[HSE06] magnesium mercury zinc oxide (Mg24HgZn7O32) (Pm-3m): calculated energy gap including spin-orbit interaction = 3.05 eV
[r²SCAN+rVV10] beta-silver monoiodide (P6_3mc): theoretical density = 5.63 g/cc, energy relative to the most stable decomposition products = 22 meV atom⁻¹, cohesive energy = 2.56 eV/atom; vs expt.: density 5.67 g/cm³ (β, wurtzite); AgI (phase not stated): cohesive energy 108.3 kcal/mol
[r2SCAN] Sn(PO4)(OH)·H2O (P-1): bulk elastic modulus = 54 GPa
[r2SCAN] hafnium zirconium nitride (Hf3ZrN4) (Pm-3m), (100) facet: surface formation energy = 1.6 J m⁻²
[r2SCAN] silver magnesium indium sulfide (AgMg2InS4) (Pmn2_1): theoretical density = 3.51 g/cc, energy relative to the most stable decomposition products = 12 meV atom⁻¹, cohesive energy = 3.67 eV/atom
[r2SCAN] Ca2Sr2Ba2RbH5S4 (I4/mmm): electronic part of the relative permittivity at the r²SCAN level = 3.97
[r²SCANh] Mg3SeS2 (Cc): calculated E_g^dir = 4.31 eV, calculated energy gap including spin-orbit interaction = 4.25 eV, theoretical density = 2.52 g/cc, energy relative to the most stable decomposition products = 28 meV atom⁻¹
[r2SCAN] hafnium titanium tin oxide (HfTi3Sn8O16) (C222): calculated VBM–CBM gap = 1.3 eV
[r2SCAN] tungsten aluminum boride (W5Al2B4) (Immm): cell volume per atom = 12 Å^3/atom
[r²SCAN+rVV10] Cd2MgSe2S (Cmc2_1): magnetic moment = 0.0 Bohr magnetons per atom
[r2SCAN] Sc3ZrN (Pm-3m), (221) surface: work function = 3.3 eV
[r2SCAN] (100) LiSiBO4 surface (I-4): surface formation energy = 1.2 J m⁻²
[r²SCAN+rVV10] mercury zinc beryllium telluride (HgZn6BeTe8) (P-42m), (001) facet: surface formation energy = 0.5 J m⁻²
[r2SCAN] lithium copper aluminum sulfide (LiCuAl2S4) (I-4): m*_DOS,e = 0.44 m_e, density of states effective mass of holes m_dh = 15.40 m_e, closest approach in energy of the next band to the lowest conduction band in the vicinity of the CBM = 0.32 eV, smallest principal value of the conduction-band effective mass tensor = 0.37 m_e, effective electron mass m_n* in the direction of largest mass = 0.68 m_e, absolute CBM offset between spin channels = 0.00 eV
[r2SCAN] scandium nickel arsenide (ScNi4As2) (P4_2/mnm): theoretical density = 7.74 g/cc, energy relative to the most stable decomposition products = -19 meV atom⁻¹, cohesive energy = 4.66 eV/atom, DOS at the Fermi level = 0.63 per eV per atom
[r²SCAN+rVV10] CrIn16GdAs6Se36 (P1) (remark: the magnetic order is undecided): magnetic moment = 0.2 Bohr magnetons per atom